Computed values

AgCu3O4 (P42/m); r2SCAN+U; average Bader charge of Ag: 0.84 e; average Bader charge of Cu: 1.13 e; average Bader charge of O: -1.06 e